Simulation summary

Compound & Space group & System & Theory & Remark & Result \\
\hline
gaseous Si(NHtBu) & - & name: (tert-butylamido)silicon & G0W0@ωB97X-D3(BJ)//ωB97X-D3(BJ) & not checked against measurements & binding energy of occupied level 13, counted from the highest, with levels of like energy grouped 16.2 eV; binding energy of occupied level 14, counted from the highest, with levels of like energy grouped 16.9 eV; binding energy of occupied level 15, counted from the highest, with levels of like energy grouped 18.8 eV; binding energy of occupied level 16, counted from the highest, with levels of like energy grouped 22.6 eV; binding energy of occupied level 17, counted from the highest, with levels of like energy grouped 24.5 eV; binding energy of occupied level 18, counted from the highest, with levels of like energy grouped 27.8 eV \\
GaAs(110), with one OH on each top Ga and one H on each top As & - & etch step *Ga + *AsH2 + HBr(g) → *Ga-Br + AsH3(g) (HBr turning AsH2 into AsH3; once the site has reacted with 1 HBr), 1.35 nm² cell & r²SCAN+rVV10 & not checked against measurements; other bonds change too; the surface is metastable, as it has a lower form & reaction energy from the separated reactants to the separated products, at the best site found -0.42 eV \\
WC & No. 187 & boron trapped by the carbon vacancy, B adjacent to 6 W and 2 C & RPBE on rescaled r²SCAN geometries & not checked against measurements & vacancy trapping energy of interstitial boron neglecting zero-point energy (positive when trapping is favorable) 2.55 eV; B–vacancy binding energy (relative to interstitial B, positive for attraction, with r2SCAN ZPE correction) 2.55 eV \\
wurtzite ZnO & - & Mn$_\text{Zn}$ center, defect conc. 1E20/cm3, q = +1, 4 unpaired e⁻, directional avg., excl. free-carrier scattering & PBEsol (partly with r²SCAN force constants) + T-matrix and Boltzmann transport & the same calculation in r2SCAN missed its lab check on dopants that give free carriers; the defect's scattering is probably a little low; leaves out scattering by the defect's spin or reorientation; from a small supercell, whose images affect the defect strongly; sensitive to a small gap between the defect's levels & k$_{L}$ (T = 200 K) 52.9 W/m·K; k$_{L}$ (T = 400 K) 25.8 W/m·K; k$_{L}$ (T = 600 K) 16.4 W/m·K \\
bare m-WO$_{3}$(001) surface & - & ordered monolayer of the thiol C7H8S (R-SH → RS* + H*, R = benzyl, H* on a surface anion), areal density 1.84 nm⁻², 1-molecule supercell & rev-vdW-DF2 & this kind of calculation missed its lab check; such changes were mostly too negative; protons moved, so the layer isn't quite the equation's product & change in work function after coating, taken as the vacuum-level step with band bending neglected -1.27 eV \\
bare 4H-SiC(11-20) & - & etch step SF4(g) → F (on 1 Si) + SF3 (on 1 C) (SF4 breaking its S-F bond), 1.07 nm² cell & r²SCAN+rVV10 & - & zero-point correction to ΔE$_{r}$, infinitely separated reactants to product 0.01 eV \\
cleavage of the Si–O bond in the Ga silicate model cluster Si(OH)$_{3}$-OGa(OH)$_{2}$(H$_{2}$O) by aqueous HF in the presence of H$_{3}$O⁺ & - & extra explicit H2O: 3, etchant: 1 mol/L, preassociated, mechanism: associative, path: alternative to lowest found & r²SCAN-D4/SMD//B3LYP-D4 & this method missed its lab check; the metal has fewer neighbors than in many solids, so may react far more easily than its film; the metal may hold too few waters; forms with a further bridge, which can be much lower, were left out & Gibbs energy of activation at 25 °C taken as the largest increase from the reactants or any preceding minimum 62.9 kJ mol⁻¹ \\
CoCp2 adsorbed on bare TiN(111), ending in Ti & - & undissociated, 1.08 molecules/nm² & r²SCAN+rVV10 & this method missed its lab check; partly dissociated, with a bond stretched by over 18%; may include a change of the slab's magnetic state; the slab's magnetism is unchecked; the slab's magnetism is probably much exaggerated & adsorption energy (negative if bound) -6.13 eV \\
gas-phase conversion of MoO(NH$_{2}$)Cl$_{3}$ to MoO(NH$_{2}$)$_{2}$Cl$_{2}$ via protonolysis by NH$_{3}$ with release of HCl & - & - & ωB97M-V//ωB97X-D3(BJ) & this method missed its lab check on transition metals' reaction enthalpies & ΔH$_{rxn}$ at 298 K 11.9 kJ mol⁻¹; ΔG of reaction at 100 °C and 1 bar 19.9 kJ mol⁻¹; ΔG of reaction at 200 °C and 1 bar 21.3 kJ mol⁻¹; ΔG of reaction at 300 °C and 1 bar 22.5 kJ mol⁻¹; ΔG of reaction at 400 °C and 1 bar 23.5 kJ mol⁻¹ \\
monoclinic ZrO$_{2}$ & - & Ga$_\text{Zr}$-Al$_\text{Zr}$ pair, charge -1, spin 1/2, about C1 symmetry, nucleus: Zr with 7 O at 2.03 to 2.29 Å, 2.23 Å from the atom with the most spin & DD-PBE0 on HSE06 geometries & this charge is never the stable one & ⁹¹Zr nuclear quadrupole coupling constant (NQCC) 36.0 MHz; spin density integrated over the atom's Voronoi cell -0.008 electrons \\
AlAs & No. 216 & substitutional In on the Al site at the Al-core 90° Shockley partial, Burgers vector 1/6⟨112⟩, line along ⟨110⟩, glide plane (111), core structure: glide set, with the double-period reconstruction, one defect per 16.1 Å of line & r2SCAN & - & distance between In and its closest neighboring atom at the core, charge 0 2.64 Å; Löwdin charge on In at the dislocation core in charge state 0 0.13 e; separation between the most favourable binding site and the centre of the dislocation core in charge state 0 3.0 Å; percentage excess in Voronoi volume, in the pristine core, at its preferred site in charge state 0 5.0 % \\
amorphous indium zinc oxide with an atomic In:Zn ratio of 2:1 & - & In atom (bonded to 5 O and 1 H; to 6 O without the defect; 1.97 Å from the defect) at an O vacancy holding one H (charge +1; as H on metal; the missing O was bonded to 3 In and 1 Zn; nearest metals Zn at 2.0 Å, In at 2.1 Å, In at 2.2 Å, In at 2.8 Å and In at 3.5 Å) & r2SCAN & not checked against measurements; a learned potential made the glass; without the cell's charged background, about 0.2 eV higher per unit of positive charge; with the core hole its sign may differ & initial-state In 1s core-level shift (CLS) from the mean In binding energy in the defect-free film -0.10 eV; initial-state ΔBE(In 1s) vs. the same atom without the defect 0.60 eV \\
reaction MoO$_{2}$Br$_{2}$* + Si* → MoO$_{2}$Br* + SiBr* on Si-terminated Mo$_{5}$Si$_{3}$(110) & - & - & harmonic transition-state theory on r²SCAN+rVV10//rev-vdW-DF2 & the same calculation in rev-vdW-DF2 missed its lab check on barriers & log10 of the forward rate coefficient in s⁻¹ per surface site at 200 °C, for unit coverages of the reactants 0.5; log10 of the forward rate coefficient in s⁻¹ per surface site at 300 °C, for unit coverages of the reactants 2.7; log10 of the forward rate coefficient in s⁻¹ per surface site at 400 °C, for unit coverages of the reactants 4.3; log₁₀(k_−1/s⁻¹), reverse step, per site with θ = 1 for each reacting adsorbate, T = 300 °C -2.1 \\
CuAl$_{2}$ & No. 140 & Vac$_\text{Cu}$-F$_\text{i}$ pair & RPBE + defect scattering theory & not checked against measurements; only metastable, as the same atoms are lower as a pair & Tr(Δρ$_{0}$)/(3c) (c → 0) 7.02 μΩ cm per at.% \\
wurtzite AlN & P63mc & Hf on Al's site next to Li on Al's site, charge +1, spin 1, about Cs symmetry, nucleus: Al with 4 N at 1.87 to 1.89 Å, 1.89 Å from the atom with the most spin, mean of 2 alike, the higher in isotropic coupling's size of 2 such & HSE06 & - & ²⁷Al nuclear quadrupole coupling constant (NQCC) 3.94 MHz; η$_{EFG}$ 0.52; spin density integrated over the atom's Voronoi cell -0.002 electrons; l = 0 projected spin population in the atom's PAW sphere -0.003 electrons; N$_{p}$↑ − N$_{p}$↓ in the atom's PAW sphere -0.005 electrons; d contribution to the site's PAW-sphere spin magnetisation 0.004 electrons \\
MgZn$_{3}$Se$_{4}$ & No. 215 & Si$_\text{i}$ center, ordered structure, atoms exchanged with the bulk elements & HSE06 & a lower state may be missing; the guest may have taken a host atom's site; not checked against measurements & formation energy E$_{f}$ of the defect with charge +4 for a Fermi level at the top of the valence band -0.72 eV \\